DFT results

crystal, space group, method, volume [Å³/atom]
RuCu2O6, #2, DFT-r2SCAN, 11.4